First-principles data

4H-SiC in P63mc, vanadium (V, which isn't a vacancy) on Si's site next to interstitial F, 4H polytype, charge +2, on the Si site with 4 C at 1.88 to 1.89 Å, atom: V with 1 F at 1.88 Å, 4 C at 1.92 to 2.05 Å and 3 Si at 2.51 to 2.52 Å, part of the defect | HSE06 ΔSCF on r²SCAN geometries (remark: such values missed their lab check, which had only other elements) | core-level V 2p binding-energy shift (relative to vanadium (V, which isn't a vacancy) on Si's site at charge +1): 0.39 eV